First-principles data

| Crystal | System | Theory | Remark | Net spin on the atom (in its Voronoi cell) [electrons] |
|---|---|---|---|---|
| diamond cubic Si | Zn–Ga defect pair (ZnSi–GaSi), charge 0, spin 1/2, about Cs symmetry, nucleus: Si with 4 Si at 2.35 to 2.36 Å, 2.35 Å from the atom with the most spin, mean of 2 alike | PBEsol on HSE06 geometries | probably depends on the cell's size | 0.023 |